Calculated properties

Calculations on MgSnSi2O7 (C2) with mBJ (remark: doubtful) yield a hole mass (harmonic mean over directions) of 3.382 m_e.
With DFT (PBEsol), we obtain for Zr4PtCu (I422) (-1% biaxial strain in the (100) plane) a density of states within about 0.2 eV of the Fermi level of 1.064 states/eV per atom, an energy relative to the unstrained cell of 2.036 meV/atom and a mean in-plane stress, positive in tension of -1.678 GPa.
With SevenNet-0 (machine-learned potential), we obtain for calcium uranium silicide (CaUSi4) (Cm) (remark: not the ground state) a bulk modulus of 78 GPa.
Calculations on strontium copper chromium sulfide (SrCuCrS3) (P2_1/m) (up-down-up-down spin configuration) with LDA (VWN)+U yield a largest spin moment on one atom of 2.914 μB and an energy relative to the parallel start of 19.68 meV per Cr atom.